formula  case  functional  distortion energy of the surface on adsorption [eV]  energy cost of distorting the adsorbate from its free geometry to its adsorbed geometry [eV]  interaction energy of adsorbate and substrate frozen in their adsorbed geometries [eV]  dispersion component of the adsorption energy from the nonlocal correlation functional [eV]  zero-point vibrational energy difference upon adsorption [eV]  ω_max of the adsorbate (harmonic) [cm-1]
PCl3 adsorbed on silanol-terminated α-cristobalite SiO2(101), 4.9 single (non-geminal) silanols per nm²  associative (non-dissociative) adsorption at 0.61 nm⁻²  r2SCAN+rVV10  0.04  0.01  -0.50  -0.26  0.01  501